Calculated properties

RPBE//rev-vdW-DF2 run on MoH2(cyclo[C(CH2CH2)CHCHCHCH])(EtCp) adsorbed on Mo(110) (remark: the same calculation in rev-vdW-DF2 missed its lab check) finished: formation energy (against Mo(s), CH4(g) and H2(g)) = 14.39 eV
HSE06-D3(BJ)//r2SCAN+rVV10 run on six-coordinate site of α-AlF₃(011̄2), ligand transfer F* + SiCl4 → Cl* + SiFCl3, which hands Cl to a top Al atom (originally bonded to 6 F; already with 2 Cl in place of as many F), lateral cell area of 1.92 nm² (remark: r2SCAN+rVV10 missed its lab check on barriers; the products lie above the transition state; the saddle covers only part of the step) finished: activation barrier (from the adsorbed state) = 0.78 eV, transition-state energy (relative to the separated reactants) = 0.13 eV
r2SCAN-D4//ωB97X-D3(BJ) run on ion-pair production in the gas phase (e + HfOBr → HfO⁺ + Br⁻ + e) (remark: not checked against measurements) finished: thermochemical threshold energy at 0 K = 8.39 eV
r2SCAN-D4//ωB97X-D3(BJ) run on the gas-phase dissociative electron attachment e⁻ + 1-C4F8 → C2F5⁻ + C2F3, parent molecule: octafluoro-1-butene (remark: not checked against measurements) finished: thermochemical threshold energy at 0 K = 2.61 eV
scalar-relativistic r2SCAN run on two-atom system of uncharged Br and Cd in free space, spin-polarized (unrestricted), lowest state found finished: net number of unpaired spins (1.6 Å apart) = 1, net number of unpaired spins (1.8 Å apart) = 1, net number of unpaired spins (2 Å apart) = 1, net number of unpaired spins (2.2 Å apart) = 1, net number of unpaired spins (2.4 Å apart) = 1
r2SCAN-D4//PBE0-D3(BJ) run on gas-phase reaction Y(acac)3 + H2O → Y(OH)(acac)2 + Hacac, acac: acetylacetonato (remark: not checked against measurements) finished: reaction enthalpy at 298 K = 86.7 kJ/mol
PBEsol at r2SCAN's lattice run on alpha-quartz SiO₂ (P3₂21), F_O–Hᵢ, charge 0, C1 symmetry, local vibrational mode: the highest of 4, mainly a stretch of Si-H finished: harmonic wavenumber = 2409 cm-1
transition-state theory on optB88-vdW//r2SCAN+rVV10 run on amorphous Al₂O₃ surface with an OH density of 7.2 nm⁻², reaction Mo(MeCp)(CO)2(NO) → Mo(MeCp)(CO)(NO)* + CO (Mo(MeCp)(CO)2(NO) = dicarbonyl(methylcyclopentadienyl)(nitrosyl)molybdenum) at a full inhibitor layer of acetylacetone (enol) (bound by Hacac + OH* → C5H7O2* + H2O; 3.6 per nm²), cell footprint 1.11 nm², gas pressure set to 10 Pa (remark: not checked against measurements; a surface atom is drawn up, over an unknown barrier; an unconfirmed saddle; one patch of a glass that a learned potential made; the slab has a lower form; with estimated vibrations) finished: log10 of the rate constant of the reaction from the adsorbed state in s⁻¹ (250 °C) = -10.8
r2SCAN-D4/SMD//B3LYP-D4 run on HF₂⁻-induced splitting of Ge(GeH₃)₂(OH)-SiH₃ (SiGe model cluster) at its Ge–Si bond under aqueous conditions, microsolvated by 3 additional H2O, c(etchant) = 1 mol/L, direct path without an adduct (remark: this method missed its lab check; the change with temperature is unreliable; ωB97M-V's barriers for Ge and SiGe are far above those from measured etch rates) finished: log10 of the Eyring rate per bond in s⁻¹ (80 °C, 1 mol/L of etchant) = -9.6
PBE0-D3(BJ) on r2SCAN+rVV10 geometries run on BPSG with an atomic ratio B:P:Si = 3:2:14 (modeled as Si₂₈B₆P₄O₇₅), one Ar atom, at the bottleneck of one simulation cell, in a ring of 5 Si, 1 B, 1 P and 7 O atoms, centered 2.04 Å from the nearest atom of the unperturbed glass, shortest contact Ar–O 2.60 Å (remark: not checked against measurements; the glass is a bond-switching model) finished: barrier to permeation (highest point of the easiest path through the glass, relative to the free gas) = 1.12 eV, barrier to diffusion (highest point of the easiest path through the glass, relative to the lowest site) = 1.25 eV
DFT (PBEsol) run on HfO₂ in the polar orthorhombic Pca2_1 phase, (111) film, biaxial in-plane strain of -3% (remark: not checked against measurements) finished: mean static permittivity (at fixed strain) = 20.9, static permittivity normal to the film (at fixed strain) = 23.0, mean optical permittivity = 5.16, static permittivity along the long axis a (at fixed strain) = 18.5, static permittivity along b (at fixed strain) = 22.6, static permittivity along the polar axis c (at fixed strain) = 21.7
B2GP-PLYP-D3(BJ)//ωB97X-D3(BJ) run on dissociative attachment process e + Sn(O)H → H + SnO⁻ in the gas phase (remark: not checked against measurements) finished: thermochemical threshold energy at 0 K = -0.21 eV
r2SCAN+rVV10 run on H-terminated Si(110) (one H per top-layer Si atom), reaction PH2(tBu) → PH(tBu)* + H* (opening one of the surface's Si-Si bonds; PH2(tBu) = (tert-butyl)phosphine), lateral cell area: 1.25 nm² (remark: not checked against measurements) finished: reaction energy (from the separated reactants to the adsorbed products) = 0.14 eV
DFT (LDA) run on wurtzite Al0.75Sc0.25N with Be on 12.5% of the cation sites and compensating vacancies on 4.17% of the N sites, stress-free, one quasi-random Al30Sc12Be6N46 cell, single domain (remark: not checked against measurements) finished: piezoelectric constant e31 = -0.66 C/m², piezoelectric constant e15 = -0.18 C/m², piezoelectric constant e31,f of a clamped film = -2.44 C/m²
optB88-vdW//r2SCAN+rVV10 run on Cu₂O(100) with 5.6 bridging OH per 100 Å² (model for the native oxide on copper), reaction O-H* + MoCl5 → O-MoCl4* + HCl at a full inhibitor layer of aniline (bound by aniline + OH* → C6H6N* + H2O; 4.2 per nm²), lateral cell area: 1.43 nm² (remark: not checked against measurements) finished: transition-state energy (relative to the separated reactants) = 1.39 eV, shift of the transition-state energy by the inhibitor (inhibited less uninhibited surface, each at its best site) = 3.12 eV, reaction energy (from the separated reactants to the adsorbed products) = -0.06 eV, reaction energy (from the separated reactants to the separated products) = 0.26 eV
r2SCAN+rVV10 run on hydroxylated m-ZrO₂(1̄11) with 4.5 bridging OH/nm², reaction O-H* + HfCl4 → O-HfCl3* + HCl at a full inhibitor layer of acetylacetone (enol) (bound by Hacac + OH* → C5H7O2* + H2O; 3.0 per nm²), less one molecule per cell,, lateral cell area: 1.33 nm² (remark: not checked against measurements; the reference layer relaxed to a lower form) finished: reaction energy (from the separated reactants to the separated products) = -1.08 eV
DFT (r2SCAN) run on amorphous InGaZnO4, O atom (neighbours Ga at 1.95 Å (which has 5 O), Zn at 2.06 Å (4 O), In at 2.12 Å (5 O), In at 2.29 Å (5 O); 1.58 Å from the defect) at an O vacancy (charge +2; the missing O was bonded to 1 In, 1 Ga and 2 Zn; nearest metals Ga at 2.0 Å, Zn at 2.1 Å, Zn at 2.2 Å, In at 2.4 Å and Ga at 3.5 Å) (remark: such values missed their lab check; a learned potential made the glass) finished: quadrupole coupling C_Q of ¹⁷O = -2.91 MHz, field-gradient asymmetry η = 0.61
DFT (r2SCAN) run on amorphous InGaZnO_x (In/Ga/Zn molar ratio 1/1/4), O atom (bonded to 1 In, 1 Ga and 2 Zn; 2.78 Å from the defect) at an O vacancy (charge 0; the missing O was bonded to 1 In, 1 Ga and 1 Zn; nearest metals In at 1.1 Å, Zn at 1.8 Å, Ga at 2.9 Å, Zn at 3.1 Å and Zn at 3.3 Å) (remark: such values missed their lab check; a learned potential made the glass) finished: quadrupole coupling C_Q of ¹⁷O = -2.18 MHz, field-gradient asymmetry η = 0.56
LC-ωPBE-D3(BJ)/SMD//B3LYP-D4 run on aqueous cleavage of the Ge-H bond of GeH(GeH3)2-H (a cluster model of germanium) by OH⁻ with N(CH3)4⁺, with 3 extra waters treated explicitly, 1 mol L⁻¹ preassembled etchant, direct pathway involving no adduct (remark: this method missed its lab check; in ωB97M-V/SMD it lies below a neighboring minimum, so is no barrier from that side) finished: Gibbs energy of the second transition state relative to the separated reactants (H transfer, 25 °C) = 112.1 kJ/mol
r2SCAN on HSE06 geometries run on 4H-SiC, Hᵢ center, 4H polytype, charge 0, spin 1/2, about C3v symmetry, nucleus: H with 3 Si at 1.94 Å and 3 C at 2.09 to 2.10 Å, part of the defect and with the most spin (remark: this charge is never the stable one) finished: isotropic ¹H hyperfine coupling a = 1058 MHz, axial ¹H hyperfine coupling b (A∥ = a + 2b) = 0.15 MHz, net spin on the atom (in its Voronoi cell) = 0.466 electrons
r2SCAN with HSE06 band edges run on β-MoSi2 (P6222), interstitial Co (remark: a lower state may be missing; this method missed its lab check) finished: highest stable charge = 0.00 e, lowest stable charge = -1 e
a mean-field microkinetic model on rev-vdW-DF2 (worse than guessing on published processes) run on thermal ALD of Ru on Ru(0001) from Ru(EtCp)2, then O2, then CH3OH, doses: 10 Pa for 2 s then 100 Pa for 10 s then 100 Pa for 10 s, with 5 s purges (remark: this model missed its lab check; the model has no sink for the precursor's carbon, so any that stays limits growth; no sign that the precursor is stable; rests on which adsorbates are assumed to crowd each other; the precursor may go on decomposing, so the real window may end far lower; the film may be impure) finished: highest temperature of the ALD window (scanned from 50 to 400 °C) = 400 °C
transition-state theory on rev-vdW-DF2//r2SCAN+rVV10 run on Ge(001)-(2×1):H surface, apart from the reacting sites, reaction Ge2H6(g) → GeH3* + GeH3* (dissociative adsorption; GeH3 goes to the Ge atom and GeH3 to the Si atom) at the two atoms of one dimer (bare Ge and bare Si), 2.56 nm² slab cell (remark: r2SCAN+rVV10 missed its lab check on barriers) finished: log10 of the rate of crossing the barrier in s⁻¹ (from the gas at 1 Torr, per free site, 300 °C) = -1.2, log10 of the rate of crossing the barrier in s⁻¹ (from the gas at 1 Torr, per free site, 400 °C) = -0.8, log10 of the rate of crossing the barrier in s⁻¹ (from the gas at 1 Torr, per free site, 500 °C) = -0.5, log10 of the rate constant of crossing the barrier in s⁻¹ (from the adsorbed state, 300 °C) = 5.6, log10 of the rate constant of crossing the barrier in s⁻¹ (from the adsorbed state, 400 °C) = 6.6, log10 of the rate constant of crossing the barrier in s⁻¹ (from the adsorbed state, 500 °C) = 7.4
r2SCAN+rVV10 run on amorphous silicon nitride with 20 at.% incorporated H (SiN:H, simulated as Si₄₄N₆₂H₂₆), reaction Si-H + H2O → Si-OH + H2 of one molecule with one Si-H bond, at one 1.47 Å bond picked as typical, with the attacked Si bonded to 1 H and 3 N, and the leaving H to 1 Si, before the molecule comes (remark: the glass is a bond-switching model) finished: Bader charge of the attacked Si = 2.98 e, Bader charge of the leaving H = -0.66 e
r2SCAN+rVV10//rev-vdW-DF2 run on CH₃CH₂CH₂CH₃* on NiSi(010) (Ni/Si termination, cell with b < a < c) (remark: the same calculation in rev-vdW-DF2 missed its lab check on binding energies) finished: harmonic free energy of adsorption at 10 Pa (200 °C) = 0.67 eV, harmonic free energy of adsorption at 10 Pa (300 °C) = 0.89 eV, harmonic free energy of adsorption at 10 Pa (400 °C) = 1.11 eV
B3LYP-D4/C-PCM run on intermediate in the aqueous cleavage of the Ge-O bond of GeH2(SiH3)-OH (a cluster model of SiGe) by OH⁻, 3 further explicit waters, etchant at 1 mol/L, associative path; at this point: adduct finished: Ge-O distance (bond to the leaving group) = 2.062 Å
r2SCAN+rVV10 run on Te on W's site in free-standing monolayer 2H-WTe2 (remark: not checked against measurements) finished: formation energy when neutral (from solid Te and bcc W) = 3.43 eV
CCSD(T)//ωB97X-D3(BJ) run on gas-phase protolysis MoO2Cl2 + (CH3)3CNH2 → MoO2((CH3)3CNH)Cl + HCl (remark: the same calculation in ωB97M-V missed its lab check on transition metals' reaction enthalpies) finished: reaction enthalpy at 298 K = 11.2 kJ/mol
PBEsol on HSE06 geometries run on 4H-SiC(112̄0)/SiO₂ interface structure, O vacancy (charge 0; 4.0 Å into the amorphous SiO2 from the interface; nearest its centre are Si at 1.3 Å, Si at 1.4 Å and O at 2.3 Å) in a stack (remark: atoms' shifts narrowly missed their lab check; one small model of the interface) finished: initial-state O 1s binding-energy shift caused by the defect (one atom 2.6 Å from the defect's centre) = 0.02 eV, initial-state O 1s binding-energy shift caused by the defect (mean over 2 atoms 3.2 Å from the defect's centre) = -0.02 eV, initial-state Si 2p binding-energy shift caused by the defect (one atom 3.2 Å from the defect's centre) = 0.01 eV, initial-state Si 2p binding-energy shift caused by the defect (one atom 3.5 Å from the defect's centre) = 0.01 eV, initial-state O 1s binding-energy shift caused by the defect (mean over 2 atoms 3.5 Å from the defect's centre) = -0.02 eV, initial-state Si 2p binding-energy shift caused by the defect (one atom 3.8 Å from the defect's centre) = -0.03 eV
scalar-relativistic LDA run on two-atom system of uncharged Na and Ti in free space, lowest-lying state found, measured from the free-atom dissociation limit (remark: not checked against measurements) finished: interaction energy (0.9 Å apart) = 83.28 eV, interaction energy (1 Å apart) = 56.37 eV, interaction energy (1.1 Å apart) = 37.17 eV, interaction energy (1.2 Å apart) = 24.25 eV, interaction energy (1.3 Å apart) = 15.71 eV, interaction energy (1.4 Å apart) = 10.06 eV
scalar-relativistic r2SCAN run on an isolated pair of neutral P and Ca atoms, lowest electronic state found, relative to the separate atoms (remark: not checked against measurements) finished: interaction energy (1.6 Å apart) = 5.994 eV, interaction energy (1.8 Å apart) = 1.741 eV, interaction energy (2 Å apart) = -0.356 eV, interaction energy (2.2 Å apart) = -1.206 eV
r2SCAN ΔSCF on r2SCAN+rVV10 geometries run on bare (111)-oriented palladium surface, Si atom (in C3H9Si; bonded to 3 C, and to Pd of the surface) of the adsorbed product of the step SiMe3(NMe2) → SiMe3* + NMe2*, adsorbate coverage of 0.95 per nm² (remark: not checked against measurements; the product may have lower forms) finished: core-level Si 2p3/2 binding-energy shift (relative to Si bonded to N and 3 C in gaseous SiMe3(NMe2), after adding the adsorbate-free surface's work function) = -1.32 eV, initial-state part of the Si 2p3/2 shift (relative to Si bonded to N and 3 C in gaseous SiMe3(NMe2), after adding the adsorbate-free surface's work function) = 1.34 eV, final-state (screening) part of the Si 2p3/2 shift (relative to Si bonded to N and 3 C in gaseous SiMe3(NMe2), after adding the adsorbate-free surface's work function) = -2.66 eV